According to DFT-r2SCAN, a beryllium–manganese defect pair ($\mathrm{Be_{i}}$–$\mathrm{Mn_{Ga}}$) in GaN (gallium nitride) (q = +2, point group Cs) has a mean distance from Be to 3 N neighbours (for the defect's Be) of 1.667 Å and a net spin moment of 4 μB.